1. MgO (space group Fm-3m), Al on Mg's site next to Ti on Mg's site, charge +1, spin 1, about C2v symmetry, nucleus: O with 5 Mg at 2.08 to 2.12 Å and 1 Ti at 2.14 Å, 2.14 Å from the atom with the most spin, mean of 2 alike: r2SCAN on HSE06 geometries (remark: in a test radical the isotropic part was over 25% off the all-electron value) isotropic part of the ¹⁷O hyperfine tensor -2.74 MHz, A$_{dip}$(¹⁷O) (A∥ = A$_{iso}$ + 2A_dip) -1.91 MHz
2. unfunctionalized RuO$_2$(110), ordered monolayer of the carboxylic acid C7H6O2 (R-COOH → RCOO* + H*, R = phenyl, H* on a surface anion), 2.55 molecules per nm², 1 per cell: rev-vdW-DF2 (remark: this kind of calculation missed its lab check; r2SCAN+rVV10's magnetism here may be an artefact; such changes were mostly too negative; without spin, though the layer may be magnetic) work function difference (coated minus uncoated) -1.38 eV
3. wurtzite AlN (space group P63mc), Hf on Al's site next to S on N's site, charge +1, spin 1/2, about Cs symmetry, nucleus: Al with 4 N at 1.86 to 1.90 Å, 3.23 Å from the atom with the most spin, mean of 2 alike: r2SCAN on HSE06 geometries (remark: the isotropic part lacks core polarization) ²⁷Al Fermi contact coupling A$_{iso}$ 4.30 MHz, axial part b of the aluminum-27 hyperfine interaction (A∥ = A$_{iso}$ + 2b) 0.79 MHz
4. amorphous-phase Al$_2$O$_3$ with a clean, unfunctionalized surface, etch step *OH + *OH → *O + H2O(g) (H2O forming from OH and a neighbouring OH; once the site has reacted with 2 HF), at a site with one O that starts bonded to H at 0.97, Al at 1.86 and Al at 1.87 Å, whose 0.97 Å bond breaks, 1.11 nm² cell: HSE06-D3(BJ)//r2SCAN+rVV10 (remark: not checked against measurements; one patch of a glass that a learned potential made; the initial surface may have a lower form) ΔE for the reaction giving separated products 1.67 eV, E(adsorbed products) − E(reactants), before desorption 1.22 eV
5. bare HfO$_2$($\bar{1}$11) (monoclinic), reaction BCl3 → BCl2* + Cl* (dissociative adsorption), 1.31 nm² cell: r2SCAN+rVV10 (remark: not checked against measurements) ΔE$_{ads}$ of the pre-reaction complex (negative when bound) -2.96 eV, reaction energy ΔE (separated reactants → product) -2.88 eV, reaction energy from separated reactants to product at the most stable site found -2.95 eV
6. gaseous Fe(C7H6N)(C5H5) (C7H6N has SMILES N#CC[c-]1cccc1), from the crystal with space group P21/c, 4 formula units per primitive cell: rev-vdW-DF2 dipole moment magnitude 3.79 D, lowest ω$_{harm}$ 36 cm^-1, average iron–carbon bond length 2.033 Å
7. gas-phase dissociation Co(vtms)(CO)2(NO)⁻ → Co(CO)2(NO)⁻ + SiMe3(vinyl), vtms: vinyltrimethylsilane: ωB97M-V//ωB97X-D3(BJ) (remark: not checked against measurements; spin-contaminated) 0 K dissociation energy 0.56 eV
8. (101) face of alpha-cristobalite SiO$_2$ with 2.4 O-bound trimethylsilyl groups and 2.4 OH groups per square nanometre, intact adsorbed (3-aminopropyl)triethoxysilane, coverage 0.61 per nm²: r2SCAN on r2SCAN+rVV10 geometries (remark: one of several forms of this termination) adsorbate-induced VL shift vs. the surface before adsorption -0.22 eV
9. bare Al(111), O atom (bonded to C; one of 2 alike) of intact adsorbed CoCp(CO)2, coverage 0.91 per nm²: RPBE ΔSCF on r2SCAN+rVV10 geometries (remark: not checked against measurements; partly dissociated, with a bond stretched by over 18%) ΔE$_B$(O 1s) + Φ(adsorbate-free surface), relative to gaseous (C5H5)Co(CO)2, O bonded to C -2.47 eV
10. interstitial H near the interface of Al2O3 on Si(001), 1.0 Å into the amorphous Al2O3 from interface 2, the lower (001) face of Si against Al2O3, bonded to 1 O at charge +1, bonded to 1 Si at charge -1: HSE06 (remark: one site in one model) net spin polarization N↑ − N↓ in charge state +1 0.00 Bohr magnetons, distance from the H atom to its nearest bonded neighbor, O, in the +1 charge state 0.991 Å, intrinsic atomic orbital (IAO) partial charge of H in charge state +1 0.41 e
11. 4H-silicon carbide (space group P6$_3$mc), chlorine incorporated on the carbon sublattice complexed with arsenic incorporated on the silicon sublattice, 4H polytype, charge -1, spin 1/2, on the hexagonal site of C and the hexagonal site of Si, about C1 symmetry, nucleus: Cl with 2 Si at 2.12 to 2.40 Å, part of the defect, 2.4 Å from the atom with the most spin: r2SCAN on HSE06 geometries (remark: the isotropic part lacks core polarization; in a test radical the isotropic part was over 25% off the all-electron value) ³⁵Cl isotropic hyperfine coupling constant 17.1 MHz, anisotropic ³⁵Cl hyperfine parameter b (A∥ = a + 2b) 2.73 MHz
12. ruthenium aluminide (space group Pm$\bar{3}$m), gallium diffusion by exchange with a vacancy, on Al's site, paired with a vacancy of Al, rich limits set by the pure elements or spontaneous vacancies, ignoring other compounds: RPBE on r2SCAN geometries (remark: the same calculation in r2SCAN missed its lab check; a structure wasn't relaxed in its final electronic state; an upper bound; the vacancy wasn't relaxed in its final electronic state; diffusion in real samples may be far faster) activation energy of diffusion with equilibrium vacancies, Ru-rich 5.08 eV, activation energy of diffusion with equilibrium vacancies, Al-rich 6.35 eV